1. In-Ga-O in the amorphous phase (In:Ga at. ratio 1:1), O atom (bonded to 3 Ga at 1.84 to 1.94 Å), undefected host, quenched structure no. 5: LAK on r2SCAN geometries (remark: such values missed their lab check; a learned potential made the glass) ¹⁷O NMR quadrupolar coupling parameter C_Q 5.47 MHz
2. amorphous Ga2O3, O atom (bonded to 3 Ga at 1.89 to 1.94 Å), defect-free, quenched sample 6: r2SCAN with semicore states (remark: such values missed their lab check; a learned potential made the glass) ¹⁷O NMR quadrupolar coupling parameter C_Q 5.86 MHz
3. amorphous Ga-Zn oxide (Ga:Zn = 5:1), O atom (bonded to 3 Ga; 3.32 Å from the defect) at an O vacancy (charge 0; the missing O was bonded to 3 Ga; nearest metals Ga at 1.5 Å, Ga at 1.7 Å, Ga at 2.4 Å, Ga at 3.1 Å and Ga at 3.4 Å): HSE06 on r2SCAN geometries (remark: such values missed their lab check; a learned potential made the glass) ¹⁷O NMR quadrupolar coupling parameter C_Q 6.94 MHz
4. In-Ga-O in the amorphous phase (In:Ga at. ratio 2:1), O atom (bonded to 3 In at 2.04 to 2.10 Å), undefected host, quenched structure no. 8: r2SCAN with semicore states (remark: such values missed their lab check; a learned potential made the glass) ¹⁷O NMR quadrupolar coupling parameter C_Q 4.42 MHz
5. In-Ga-O in the amorphous phase (In:Ga at. ratio 3:1), O atom (bonded to 4 In; 3.02 Å from the defect) at an O vacancy holding one H (charge +1; as H on metal; the missing O was bonded to 4 In; nearest metals In at 2.2 Å, In at 2.4 Å, In at 2.6 Å, In at 2.7 Å and Ga at 2.9 Å): HSE06 on r2SCAN geometries (remark: such values missed their lab check; a learned potential made the glass) ¹⁷O NMR quadrupolar coupling parameter C_Q 3.45 MHz
6. In-Ga-O in the amorphous phase (In:Ga at. ratio 1:5), O atom (bonded to 1 In and 2 Ga; 3.67 Å from the defect) at interstitial H (charge +1; as a hydroxyl; nearest metals Ga at 2.3 Å, Ga at 2.6 Å, Ga at 2.8 Å, Ga at 2.8 Å and Ga at 2.8 Å): r²SCAN (remark: such values missed their lab check; a learned potential made the glass; the sign means little, as η is near 1) ¹⁷O NMR quadrupolar coupling parameter C_Q -4.79 MHz, quadrupole asymmetry parameter η 0.97
7. Ga-Zn-O in the amorphous phase (Ga:Zn at. ratio 1:1), O atom (bonded to 1 Ga and 2 Zn; 3.81 Å from the defect) at an O vacancy holding one H (charge +1; as H on metal; the missing O was bonded to 2 Ga and 1 Zn; nearest metals Ga at 1.5 Å, Ga at 2.1 Å, Zn at 2.3 Å, Ga at 3.3 Å and Ga at 3.4 Å): HSE06 on r2SCAN geometries (remark: such values missed their lab check; a learned potential made the glass) ¹⁷O NMR quadrupolar coupling parameter C_Q 5.00 MHz
8. Ga-Zn-O in the amorphous phase (Ga:Zn at. ratio 1:5), O atom (bonded to 1 Ga and 3 Zn; 2.84 Å from the defect) at interstitial H (charge -1; as a hydroxyl; nearest metals Zn at 2.3 Å, Zn at 2.4 Å, Zn at 2.5 Å, Ga at 2.5 Å and Zn at 2.7 Å): HSE06 on r2SCAN geometries (remark: such values missed their lab check; a learned potential made the glass; metals trap two of the electrons, and in HSE06 such forms are almost never as stable as charge +1; includes a lasting rearrangement of the glass) ¹⁷O NMR quadrupolar coupling parameter C_Q -2.76 MHz
9. melt-quenched amorphous InGaZnO4 (quench rate 270 K/ps), O atom (bonded to 2 In and 2 Ga; 3.29 Å from the defect) at an O vacancy holding one H (charge -1; as H on metal; the missing O was bonded to 1 In, 1 Ga and 2 Zn; nearest metals Ga at 1.7 Å, Zn at 1.9 Å, In at 2.1 Å, Zn at 2.2 Å and Zn at 3.4 Å): LAK on r2SCAN geometries (remark: such values missed their lab check; a learned potential made the glass; metals trap two of the electrons, and in HSE06 such forms are almost never as stable as charge +1) ¹⁷O NMR quadrupolar coupling parameter C_Q 2.41 MHz
10. amorphous 2:3:1 indium-gallium-zinc oxide, O atom (bonded to 1 In and 2 Ga; 3.11 Å from the defect) at an O vacancy (charge 0; the missing O was bonded to 2 In and 2 Ga; nearest metals Ga at 1.7 Å, In at 1.9 Å, Ga at 2.6 Å, In at 2.7 Å and Ga at 3.6 Å): HSE06 on r2SCAN geometries (remark: such values missed their lab check; a learned potential made the glass) ¹⁷O NMR quadrupolar coupling parameter C_Q 6.34 MHz
11. amorphous 4:2:3 indium-gallium-zinc oxide, O atom (bonded to 2 In and 2 Zn; 3.22 Å from the defect) at interstitial H (charge +1; as a hydroxyl; nearest metals In at 2.6 Å, In at 2.7 Å, In at 2.8 Å, In at 2.9 Å and Ga at 3.1 Å): HSE06 on r2SCAN geometries (remark: such values missed their lab check; a learned potential made the glass) ¹⁷O NMR quadrupolar coupling parameter C_Q 1.81 MHz
12. amorphous 3:2:1 indium-gallium-zinc oxide, O atom (bonded to 3 In; 2.75 Å from the defect) at an O vacancy holding one H (charge +1; as H on metal; the missing O was bonded to 4 In; nearest metals In at 2.0 Å, In at 2.2 Å, In at 2.2 Å, In at 2.3 Å and Ga at 3.3 Å): LAK on r2SCAN geometries (remark: such values missed their lab check; a learned potential made the glass) ¹⁷O NMR quadrupolar coupling parameter C_Q 5.77 MHz
13. amorphous 1:4:1 indium-gallium-zinc oxide, O atom (bonded to 2 Ga and 1 Zn at 1.81 to 1.95 Å), undefected host, quenched structure no. 6: LAK on r2SCAN geometries (remark: such values missed their lab check; a learned potential made the glass) ¹⁷O NMR quadrupolar coupling parameter C_Q 4.62 MHz
14. amorphous 10:1:1 indium-gallium-zinc oxide, O atom (bonded to 3 In and 1 Ga; 2.80 Å from the defect) at an O vacancy with one H 3.3 Å away (charge -1; as H on metal; the missing O was bonded to 2 Ga and 1 Zn; the metals nearest to the vacant site are Ga at 1.6 Å, In at 2.0 Å, Ga at 2.2 Å, Zn at 3.3 Å and In at 3.7 Å): r²SCAN (remark: such values missed their lab check; a learned potential made the glass; it may ionize in a larger cell; metals trap two of the electrons, and in HSE06 such forms are almost never as stable as charge +1; includes a lasting rearrangement of the glass) ¹⁷O NMR quadrupolar coupling parameter C_Q -2.92 MHz, quadrupole asymmetry parameter η 0.19
15. amorphous In-Ga-Zn oxide (In:Ga:Zn = 1:2:1), O atom (bonded to 2 Ga and 1 Zn at 1.78 to 1.94 Å), defect-free, quenched sample 5: r2SCAN with semicore states (remark: such values missed their lab check; a learned potential made the glass) ¹⁷O NMR quadrupolar coupling parameter C_Q 4.63 MHz
16. amorphous 4:1:1 indium-gallium-zinc oxide, O atom (bonded to 3 In; 2.90 Å from the defect) at an O vacancy with one H 4.0 Å away (charge -1; as H on metal; the missing O was bonded to 4 In; the metals nearest to the vacant site are In at 1.7 Å, In at 1.9 Å, In at 2.0 Å, Zn at 3.7 Å and Ga at 3.8 Å): r²SCAN (remark: such values missed their lab check; a learned potential made the glass; metals trap two of the electrons, and in HSE06 such forms are almost never as stable as charge +1) ¹⁷O NMR quadrupolar coupling parameter C_Q 4.34 MHz, quadrupole asymmetry parameter η 0.55